Calculated properties

PdPtSc2 [Fm-3m, #225], (110) face, 13.8 Å film by r²SCAN → vacuum work function 3.62 eV
SnAlZn2Ba [I4mm, #107], (100) face, 9.2 Å film by HSE12+SOC → vacuum work function 3.55 eV
CoAuIn2Sb2 [R-3m, #166], (11-20) face, 8.9 Å film by r²SCAN → vacuum work function 4.54 eV
Cu2P [Fm-3m], (111) surface, 6.2 Å film by PBEsol → vacuum work function 5.19 eV
TiRh2Sn [I4/mmm], (100) surface, 8.2 Å film by PBEsol → vacuum work function 4.38 eV
Al3Ir [P63/mmc, #194], (0001) face, 11.6 Å film by rMS-RPBEl → vacuum work function 3.66 eV
Zr5C2N3 [I4/mmm, #139], (110) face, 4.6 Å film by r²SCAN → vacuum work function 2.42 eV
La2AgCu [P4/mmm], (110) surface, 13.1 Å film by PBEsol → vacuum work function 2.86 eV
Al3RuTa2 [P63/mmc, #194], (10-10) face, 13.3 Å film by PBEsol → vacuum work function 4.15 eV
CoLaSb2 [P4/nmm, #129], (101) face, 11.9 Å film by HSE06 (remark: doubtful) → vacuum work function 4.15 eV
Sc2PBi [R-3m, #166], (11-20) face, 9.5 Å film by r²SCAN → vacuum work function 4.24 eV
Sn2CuLi2, thin film exposing the (001) face, about 10 Å thick, with Zn for the outermost Li by PBEsol → vacuum work function 4.41 eV
InBi3Te4 [I4/mmm], (100) surface, 6.4 Å film by PBEsol → vacuum work function 3.94 eV
Zr2MoN3 [C2/m], (100) surface, 17.1 Å film by BEEF-vdW → vacuum work function 3.98 eV
TiZrN [Pmmn, #59], (100) face, 9.5 Å film by rMS-RPBEl → vacuum work function 2.66 eV
ZnSnS2 [P63mc, #186], 2D sheet, 2 layers by r2SCAN+rVV10 (remark: doubtful) → vacuum work function 3.29 eV
In2VZr3C2 [P3m1, #156], (11-20) face, 8.1 Å film by r²SCAN → vacuum work function 3.24 eV
CrTa2S5Se [Cm, #8], 2D sheet, 2 layers by HSE06+D3(BJ) (remark: doubtful) → vacuum work function 5.78 eV
Zn6TiZr5 [Cmmm, #65], (010) face, 20.7 Å film by LDA → vacuum work function 4.19 eV
Co5Mn [P4/mmm, #123], (101) face, 4.7 Å film by PBEsol+SOC → vacuum work function 4.66 eV
Al3Ni2Pd [P4/mmm, #123], (101) face, 5.5 Å film by optB86b-vdW → vacuum work function 4.53 eV
FeCo4Pt [P6/mmm], (10-10) surface, 3.5 Å film by PBEsol+SOC → vacuum work function 4.37 eV
ZnSnTe2 [P63mc, #186], 2D sheet, 3 layers by rVV10 (remark: doubtful) → vacuum work function 5.69 eV
NbTe2 (niobium ditelluride) [P-6m2, #187], 2D sheet, 1 layer by r2SCAN+D3(BJ) → vacuum work function 5.15 eV
NiRu4Si5 [C2/m, #12], (100) face, 5.9 Å film by r²SCAN → vacuum work function 4.72 eV
Ru5Nb2Ta [Pbam, #55], (100) face, 5.4 Å film by HISS → vacuum work function 4.20 eV
Fr3Bi [Fm-3m], (110) surface, 9.9 Å film by BEEF-vdW → vacuum work function 2.63 eV
HfCuGe2 [P4/nmm], (101) surface, 3.5 Å film by HSE06 → vacuum work function 4.36 eV
AlAu [P4/nmm, #129], (001) face, 10.5 Å film by TASK → vacuum work function 3.81 eV
Pd3Fe [I4/mmm, #139], (100) face, 7.7 Å film by HSE06 → vacuum work function 4.68 eV
WZrSi, thin film exposing the (001) face, about 8 Å thick (on the ordered crystal's own axes), with Ta for the outermost Zr by LDA → vacuum work function 4.93 eV
Co2CuAl2 [I4/mmm], (110) surface, 6.0 Å film by PBEsol → vacuum work function 4.71 eV